| Formula | Symmetry | Functional | Maximum ρλ over the transport axes [×10⁻¹⁶ Ω m²] | Degree of transport spin polarisation [%] |
|---|---|---|---|---|
| Cr-Ni-Rh compound Cr2Ni9Rh | P4/mmm, #123 | DFT (r2SCAN) | 14.1 | 21 |